First-principles data

According to r2SCAN+rVV10, a single Sn adatom on bare TiN(100) (unreacted with the surface) (remark: this method missed its lab check) has an energy gain on adsorption of an isolated atom, E(slab) + E(free atom) − E(adatom/slab) of 3.01 eV.
According to rev-vdW-DF2, a single Mo adatom on Si(111), with one H on each top Si atom (including any reaction with the surface) (remark: the same calculation in r2SCAN+rVV10 missed its lab check; it reacts with the surface, and a lower structure may well be missing) has an energy gain on adsorption of an isolated atom, E(slab) + E(free atom) − E(adatom/slab) of 3.25 eV.
According to RPBE, an individual Mg adatom on a bare (100)-oriented cubic TaN substrate with structural distortion (no reaction with the surface) (remark: the same calculation in r2SCAN+rVV10 missed its lab check; a soft, vacancy-free slab, unlike the real crystal) has an energy gain on adsorption of an isolated atom, E(slab) + E(free atom) − E(adatom/slab) of 0.68 eV.
At the r2SCAN+rVV10 level, a Ni adatom on Cu(111) (no reaction with the surface) (remark: this method missed its lab check) shows an energy gain on adsorption of an isolated atom, E(slab) + E(free atom) − E(adatom/slab) of 3.14 eV.
According to r2SCAN+rVV10, a single Ti adatom on monolayer h-BN (no reaction with the surface) (remark: this method missed its lab check) has an energy gain on adsorption of an isolated atom, E(slab) + E(free atom) − E(adatom/slab) of 0.83 eV.